Simulation summary

compound & space group & system & theory & remark & result \\
\hline
CdZn4S2Te3 & R3m & (11-20) surface, 6.2 Å film & DFT-PBEsol & - & ionization potential 5.47 eV \\
LaYAuZn & F-43m, #216 & Ag(Au), site fraction 1/8 & DFT (r2SCAN) & - & substitutional energy 1.10 eV \\
Ag4Cu3 & I4mm, #107 & Va(Ag)⁰ (next to 8 Ag and 5 Cu), supercell of 35 atoms & DFT (r2SCAN) & - & average DOS within approximately ±0.4 eV of the Fermi level 0.276 states/eV per atom \\
BaHf4S8 & R-3m, #166 & O(S) (site 2 of 2), site fraction 1/16 & DFT-PBEsol & - & average DOS within approximately ±0.4 eV of the Fermi level 0.320 states/eV per atom \\
YCuSi & P-6m2, #187 & (11-20)-oriented surface, film thickness 8.1 Å & DFT (r2SCAN) & - & calculated band gap Eg 0.00 eV \\
Sc5AsSe4 & Immm, #71 & (100)-oriented surface, film thickness 5.7 Å & DFT-PBEsol & - & workfunction 3.26 eV \\
TaMn2Ge & P4/mmm, #123 & - & DFT (LDA) & doubtful: it includes the strain energy of another functional's geometry & ΔEf -0.23 eV per atom \\
Rb2PdHg2Cl8 & C2/m, #12 & Se(Cl) (1-fold site), site fraction 1/16 & hybrid DFT (HSE06) & - & substitutional energy 1.79 eV \\